Simulation summary

cobalt disilicide [Fm3̄m], suspended (111)-oriented film, 3.07 nm in thickness,, conduction along [101̄] at 300 K, partitioned by atomic-sphere projection weights, slab of 30 atomic layers cleaved to leave Si 0.77 Å above the underlying Co plane on each face
functional: r2SCAN
fraction of the ballistic conductance carried by surface states (more than 75% of their weight within 5 Å of the surface): 6 %

tantalum [Im3̄m], suspended (110)-oriented film, 3.98 nm in thickness,, 17 monolayers, 300 K, transport along [11̄1̄], projected onto atomic spheres
functional: r2SCAN
fraction of the ballistic conductance carried by surface states (more than 75% of their weight within 5 Å of the surface): 2 %

copper dialuminide [I4/mcm], suspended (101)-oriented film, 3 nm in thickness,, conduction along [11̄1̄] at 300 K, partitioned by atomic-sphere projection weights, slab of 48 atomic layers cleaved to leave Al 0.34 Å above the underlying Cu plane on each face
functional: r2SCAN
fraction of the ballistic conductance carried by surface states (more than 75% of their weight within 5 Å of the surface): 0.0 %

ruthenium [P6₃/mmc], suspended (0001)-oriented film, 2.99 nm in thickness,, 14 layers of atoms, upper face decorated with ordered nitrogen adatoms (7.9 nm⁻²), J ∥ [112̄0], T = 300 K, decomposed by projected weight in spheres around the atoms
functional: r2SCAN
fraction of the ballistic conductance carried by surface states (more than 75% of their weight within 5 Å of the surface): 4 %

scandium trialuminide [Pm3̄m], suspended (111)-oriented film, 3.07 nm in thickness,, 13 layers of atoms, upper face decorated with ordered nitrogen adatoms (3.5 nm⁻²), J ∥ [101̄], T = 300 K, decomposed by projected weight in spheres around the atoms
functional: r2SCAN
fraction of the ballistic conductance carried by surface states (more than 75% of their weight within 5 Å of the surface): 5 %